DFT results

crystal; system; functional; remark; H-Br distance at the transition state (a bond that the reaction forms) [Å]; Mo-H distance at the transition state (a bond that the reaction forms) [Å]; H-H distance at the transition state (a bond that the reaction breaks) [Å]; Mo-Br distance at the transition state (a bond that the reaction breaks) [Å]; lower bound on the transition state's imaginary frequency [cm-1]; zero-point correction to the transition-state energy (relative to the separated reactants) [eV]
a-MoO3 (4.1 OH nm⁻²), modelling the native oxide of molybdenum, bearing the surface product of O-H* + MoO2Br2 → O-MoO2Br* + HBr; reaction MoO2Br* + H2 → MoHO2* + HBr, 1.46 nm² cell; r²SCAN+rVV10; "one patch of a glass that a learned potential made; the precursor's own reaction is doubtful"; 1.58; 1.79; 1.15; 2.92; 97; 0.08